DFT results

(110) face of tungsten with a half monolayer of atomic oxygen adsorbed in threefold hollow positions (2×1 periodicity), reaction Hf(NMe2)4 → C8H23HfN4* + H* (by C-H scission, on the surface's metal atoms; Hf(NMe2)4 = tetrakis(dimethylamido)hafnium) at a full inhibitor layer of aniline (bound by aniline → C6H6N* + ½ H2; 3.5 per nm²), less one molecule per cell,, A = 1.70 nm², P = 10 Pa | transition-state theory on optB88-vdW//r2SCAN+rVV10 (remark: not checked against measurements; with estimated vibrations) | Arrhenius activation energy E_a with the adsorbed state as initial state, T = 250 °C: 0.49 eV | log10 of the first-order rate constant for reaction of the adsorbed species, in s⁻¹, at 250 °C: 3.4 | log10 of the fraction of impinging molecules that react at 250 °C: -4.1
TiN(111) surface with 1 ML of NH at the lattice positions of the next N layer, reaction MoF6 → MoF5* + F*, A = 0.93 nm², P = 10 Pa | transition-state theory on r2SCAN+rVV10 (remark: this method missed its lab check on sticking probabilities; a structure isn't fully relaxed; crowded by its periodic images; the adsorbed molecule is an ion) | Arrhenius activation energy E_a with the adsorbed state as initial state, T = 250 °C: 1.13 eV | base-10 logarithm of the Arrhenius A factor for reaction from the adsorbed precursor state in s⁻¹ at 250 °C: 9.6 | log10 of the first-order rate constant for reaction of the adsorbed species, in s⁻¹, at 250 °C: -1.3 | log10(forward TOF / s⁻¹) at 250 °C, without the back reaction: -1.3
amorphous HfO₂ surface bearing 6.7 OH groups per nm², reaction O-H* + Mo(NtBu)2(NMe2)2 → O-Mo(NtBu)2(NMe2)* + HNMe2 (Mo(NtBu)2(NMe2)2 = bis(tert-butylimido)bis(dimethylamido)molybdenum), A = 2.39 nm², P = 10 Pa | transition-state theory on HSE06-D3(BJ)//r2SCAN+rVV10 (remark: r2SCAN+rVV10 missed its lab check on sticking probabilities; one patch of a glass that a learned potential made) | Arrhenius activation energy E_a with the adsorbed state as initial state, T = 250 °C: 0.19 eV | log10 of the first-order rate constant for reaction of the adsorbed species, in s⁻¹, at 250 °C: 11.5 | log10 of the backward rate constant (s⁻¹) at 250 °C: 6.2 | log10 of the fraction of impinging molecules that react at 250 °C: 0.0
bare Ru(0001) surface, reaction HfCl4 → HfCl4* (between the inhibitors) at a full inhibitor layer of ethanol (bound by EtOH → C2H5O* + ½ H2; 5.7 per nm²), A = 1.57 nm², P = 10 Pa | transition-state theory on optB88-vdW//r2SCAN+rVV10 (remark: not checked against measurements; from a constrained structure, not a true saddle; the inhibitors move aside, over an unknown barrier; the top may be a constrained point on the way into the layer; with estimated vibrations) | Arrhenius activation energy E_a with the adsorbed state as initial state, T = 250 °C: 0.29 eV | log10 of the first-order rate constant for reaction of the adsorbed species, in s⁻¹, at 250 °C: 9.2
amorphous SiO2 with 4.1 OH per nm², reaction O-H* + TiI4 → O-TiI3* + HI at a full inhibitor layer of (dimethylamino)trimethylsilane (bound by SiMe3(NMe2) + H* → SiC3H9* + C2H7N; 2.8 per nm²), 1.45 nm² cell, gas at 10 Pa | transition-state theory on optB88-vdW//r2SCAN+rVV10 (remark: not checked against measurements; one patch of a glass that a learned potential made; the slab has a lower form; with estimated vibrations) | Arrhenius activation energy E_a with the adsorbed state as initial state, T = 400 °C: 2.35 eV | log10 of the first-order rate constant for reaction of the adsorbed species, in s⁻¹, at 400 °C: -6.0 | log10 of the backward rate constant (s⁻¹) at 400 °C: 6.8 | log10 of the fraction of impinging molecules that react at 400 °C: -19.6
bare Cu(111) surface, reaction Ru(EtCp)2 → C14H17Ru* + H* (by C-H scission; Ru(EtCp)2 = bis(ethylcyclopentadienyl)ruthenium) at a full inhibitor layer of butyl(dimethylamino)dimethylsilane (bound by SiMe2(nBu)(NMe2) → SiC8H20N* + ½ H2; 1.3 per nm²), A = 1.48 nm², P = 10 Pa | transition-state theory on optB88-vdW//r2SCAN+rVV10 (remark: not checked against measurements; an unconfirmed saddle; with estimated vibrations) | Arrhenius activation energy E_a with the adsorbed state as initial state, T = 250 °C: 1.78 eV | log10 of the first-order rate constant for reaction of the adsorbed species, in s⁻¹, at 250 °C: -3.3 | log10 of the backward rate constant (s⁻¹) at 250 °C: 2.7 | log10 of the fraction of impinging molecules that react at 250 °C: -12.0
Cl/Si₀.₅Ge₀.₅(100)-(2×1) (two Cl per dimer, one on each atom), reaction GeCl4 → GeCl3* + Cl* (opening one of the surface's Si-Ge bonds), A = 1.22 nm², P = 10 Pa | transition-state theory on HSE06-D3(BJ)//r2SCAN+rVV10 (remark: r2SCAN+rVV10 missed its lab check on sticking probabilities; a lower path may exist; one random arrangement of the alloy) | Arrhenius activation energy E_a with the adsorbed state as initial state, T = 250 °C: 2.89 eV | log10 of the first-order rate constant for reaction of the adsorbed species, in s⁻¹, at 250 °C: -15.5 | log10 of the backward rate constant (s⁻¹) at 250 °C: -4.7 | log10(forward TOF / s⁻¹) at 250 °C, without the back reaction: -24.5